Simulation summary

Crystal	System	Theory	Shortest distance from the molecule's N to the surface's W [Å]	Shortest distance from the molecule's Hf to the surface's W [Å]	Height of the precursor Hf atom above the topmost heavy atom of the undisturbed layer [Å]	q<sub>Bader</sub> of the adsorbed molecule [e]
bare W(110)	tetrakis(dimethylamido)hafnium adsorbed on a full inhibitor layer of N,N-dimethylaniline (bound by PhNMe2 → C8H10N* + ½ H2; 2.0 per nm²), less one molecule per cell,, 1.48 nm² cell	r2SCAN+rVV10	2.34	2.98	-0.5	-0.32